Computed values

Compound & Space group & System & Theory & Remark & Result \\
\hline
zinc-blende GaAs & F-43m & Ta on Ga's site, neutral, 2 unpaired electrons & HSE06 (partly with r2SCAN force constants) + T-matrix and Boltzmann transport & the same calculation in r2SCAN missed its lab check; leaves out scattering by the defect's spin or reorientation; from a small supercell, whose images affect the defect strongly & critical defect density nc for a 10% loss of lattice thermal conductivity (LTC) at 300 K 8.4e+18 per cm³; critical defect density nc for a 50% loss of lattice thermal conductivity (LTC) at 300 K 1.6e+20 per cm³ \\
4H-silicon carbide & - & Mn incorporated on the Si sublattice (Mn(Si)), 4H, Si(k) site, charge state +1, 2 unpaired electrons, free-carrier scattering neglected, directionally averaged & HSE06 (partly with r2SCAN force constants) + T-matrix and Boltzmann transport & the same calculation in r2SCAN missed its lab check on dopants that give free carriers; the defect's scattering is probably a little low; leaves out scattering by the defect's spin or reorientation; from a small supercell, whose images affect the defect strongly & critical defect density nc for a 10% loss of lattice thermal conductivity (LTC) at 300 K 5.9e+18 per cm³; critical defect density nc for a 50% loss of lattice thermal conductivity (LTC) at 300 K 1.1e+20 per cm³ \\
wurtzite AlN & P63mc & Mn on Al's site, neutral, 4 unpaired electrons, averaged over directions & r2SCAN + T-matrix and Boltzmann transport & this method missed its lab check; leaves out scattering by the defect's spin or reorientation & critical defect density nc for a 10% loss of lattice thermal conductivity (LTC) at 300 K 4.5e+18 per cm³; critical defect density nc for a 50% loss of lattice thermal conductivity (LTC) at 300 K 7.5e+19 per cm³ \\
corundum (alumina) & - & Cu incorporated on the Al sublattice (Cu(Al)), neutral charge state, spin moment 2 μB, orientationally averaged & r2SCAN + T-matrix and Boltzmann transport & this method missed its lab check; leaves out scattering by the defect's spin or reorientation & critical defect density nc for a 10% loss of lattice thermal conductivity (LTC) at 300 K 7.6e+19 per cm³ \\
cubic diamond (carbon) & - & substitutional Te atom (Te(C)), defect charge -1, spin moment 1 μB, off-site Te configuration, scattering by free carriers excluded & HSE06 (partly with r2SCAN force constants) + T-matrix and Boltzmann transport & the same calculation in r2SCAN missed its lab check on dopants that give free carriers; leaves out scattering by the defect's spin or reorientation; from a small supercell, whose images affect the defect strongly & critical defect density nc for a 10% loss of lattice thermal conductivity (LTC) at 300 K 6.1e+17 per cm³; critical defect density nc for a 50% loss of lattice thermal conductivity (LTC) at 300 K 8.8e+18 per cm³ \\
indium gallium zinc oxide (ZnInGaO4) & R3m & H incorporated on the O sublattice (H(O)), defects of charge +1 on oxygen sites surrounded by 1 Ga and 3 Zn, ordered structural model, phonon scattering by carriers ignored, mean over crystal directions & r2SCAN + T-matrix and Boltzmann transport & this method missed its lab check on dopants that give free carriers; the defect's scattering is probably a little low; the real, disordered material conducts heat much less well & critical defect density nc for a 10% loss of lattice thermal conductivity (LTC) at 300 K 4.3e+19 per cm³ \\